DFT results

We ran r²SCAN+U on Cs2UBr6 [Fm-3m] and found that its mean Cs Bader volume is 41.1 Å³, its mean U Bader volume is 19.9 Å³ and its mean Br Bader volume is 41.6 Å³.
When rhombohedral AuTa2C [R-3m, rhombohedral] is calculated with r2SCAN, the wavelength of the dip in reflectivity is 430 nm and the R_min at the reflectivity dip is 42 %.
When monoclinic PuCs4F7 [C2/m, monoclinic] is calculated with r2SCAN, the m_h* (∥ b) is 46 m0.
We ran r2SCAN on orthorhombic Au5Pd6Nb [Cmmm, orthorhombic] and found that its zz component of the Nb electric-field-gradient tensor in its principal axis system is 1.50 ×10²¹ V/m², its Nb quadrupolar asymmetry parameter η_Q is 0.69, its absolute value of eQV_zz/h at the niobium nucleus is 11.6 MHz and its highest-frequency Nb NQR line is 1.86 MHz.
We ran r²SCAN+rVV10 on BiCuIn4Se8 [R3m] and found that its DOS at the Fermi level (SOC included) is 0.03 per eV per atom.
When monoclinic WV2Br12 [C2/m, monoclinic] is calculated with r²SCAN+U+rVV10, the average electron effective mass is 1.60 m0.
We ran r²SCAN+SOC on C16H12CdN2O8 [P2/c] and found that its SOC-induced valence-band spin splitting is 0.00 meV, its valence-band spin-splitting constant is 0.00 eV Å, its spin splitting Δ_CB is 0.00 meV and its conduction-band spin-splitting coefficient α is 0.00 eV Å.
We ran r2SCAN on Sc3Ni3Ga [Cmcm] and found that its plasma frequency is 3.20 eV, its √⟨v_F²⟩ is 3.11 ×10⁵ m/s, its ρ_0λ product is 16.7 ×10⁻¹⁶ Ω m², its minimum unscreened plasma frequency is 2.17 eV, its plasma frequency along the direction where it is highest is 4.55 eV and its best-axis ρλ is 8.92 ×10⁻¹⁶ Ω m².
When monoclinic VSnAgO5 [C2/c, monoclinic] is calculated with r2SCAN, the average Bader charge of Ag is 0.74 e, the average Bader charge of Sn is 2.65 e, the average Bader charge of V is 2.29 e and the average Bader charge of O is -1.14 e.
When hexagonal In3Rh2NiMg3 [P-62m, hexagonal] is calculated with r2SCAN, the C11 is 165 GPa, the C12 is 91.8 GPa, the C13 is 69.8 GPa, the C33 is 118 GPa and the C44 is 42.2 GPa.
We ran r²SCAN+U+rVV10 shifted to the HSE06 gap on triclinic Fe2BiSi2O9 [P1, triclinic] and found that its static refractive index n(0) is 2.06, its optical dielectric constant is 4.25, its refractive index n (λ = 589 nm) is 2.26, its long-wavelength Δn is 0.269, its double refraction for 589 nm light is 0.481 and its threshold energy for direct absorption of 1 per micrometer is 2.28 eV.
When CaCu3Ga2 [Cmcm] is calculated with r2SCAN, the absolute value of eQV_zz/h at the gallium nucleus is 15.3 MHz and the highest-frequency Ga NQR line is 7.73 MHz.